Calculated properties

- ScTa2In4 [I4/mmm]: PET-MAD-S 1.6 (machine-learned potential) B_0 107 GPa
- PtCo3Al4 [P4/mmm, No. 123]: PET-OMat-S (machine-learned potential) B_0 177 GPa
- Mg2Sc2MnS6 [C2/m]: MACE-MPA-0 (machine-learned potential) B_0 59 GPa
- PuGa3 [Pm-3m, No. 221]: PET-OMat-S (machine-learned potential) B_0 64 GPa
- CsTaCl3 [P63/mmc, No. 194]: PET-OMat-S (machine-learned potential) B_0 26 GPa
- rutile NbO2 [P42/mnm]: PET-OMat-S (machine-learned potential) B_0 231 GPa [measured: NbO2 (tetragonal, I41/a): bulk modulus 234.55 GPa (298 K, isothermal, Hill average from single-crystal constants, ultrasonic pulse)]
- MgP2O6 [P-31m, No. 162]: MACE-MPA-0 (machine-learned potential) B_0 164 GPa
- Mo3Pd [Pm-3n]: HISS B_0 289 GPa
- LiGe2P3 [Cm, No. 8]: PET-OMat-S (machine-learned potential) B_0 48 GPa
- PdAu6Sn [I4/mmm, No. 139]: HSE06 B_0 139 GPa
- Rh5Cu3 [Cmmm, No. 65]: HSE06 B_0 214 GPa
- ordered Mg0.25Zn0.75Se [P-4m2, No. 115]: PBEsol B_0 60 GPa